Simulation summary

B2 CoGa, Sn substitutional on Co, 1/16 substitution
functional: PBEsol
electronic density of states near the Fermi level (within about 0.4 eV): 0.560 states/eV per atom
spin polarization near the Fermi level: 10.91 %
total magnetic moment per cell: 5.715 Bohr magnetons
max. atomic spin moment ms: 0.514 Bohr magnetons

Mg5Ta3N8 (space group R-3m), neutral vacant Ta site, 32-site supercell
functional: PBEsol
electronic density of states near the Fermi level (within about 0.4 eV): 0.304 states/eV per atom

(010)-oriented Ga3NAsSb surface (space group Imm2), t_film = 5.9 Å
functional: PBEsol
electron work function: 4.42 eV

MgV2O2F8, neutral F vacancy (site 2 of 3) in a sheet, 26-atom cell, from the pure elements
functional: PBEsol
E_form: 3.70 eV